formula  space group  system  functional  remark  result
orthorhombic Tb<sub>2</sub>MgNi<sub>2</sub>Cd<sub>2</sub>(010)  Cmmm  -  r2SCAN  on the Cd side of (010), next to Cd and Tb  r2SCAN energy of H<sub>2</sub> fragments coadsorbed on neighboring sites -0.64 eV; H<sub>2</sub> dissociation TS energy (r2SCAN) 0.42 eV
monoclinic CeMnSn(100)  C2/m  -  r2SCAN  on (100), next to Ce and Sn  r2SCAN energy of H<sub>2</sub> fragments coadsorbed on neighboring sites 0.00 eV
ScZr3  P63/mmc  (20-21) surface  r2SCAN  on (20−21), next to Sc and Zr  r2SCAN energy of H<sub>2</sub> fragments coadsorbed on neighboring sites -2.17 eV
rhombohedral La<sub>2</sub>PS(10-14)  R-3m  -  r2SCAN  on (10−14), next to La  r2SCAN energy of H<sub>2</sub> fragments coadsorbed on neighboring sites 0.77 eV
cubic Zr<sub>4</sub>Zn<sub>2</sub>O(111)  Fd-3m  -  r2SCAN  on the Zr side of (111), next to Zr  r2SCAN energy of H<sub>2</sub> fragments coadsorbed on neighboring sites -2.49 eV
Al2GeSe  I-42d  (110) surface  r2SCAN  on (110), next to Al and Ge  r2SCAN energy of H<sub>2</sub> fragments coadsorbed on neighboring sites -0.96 eV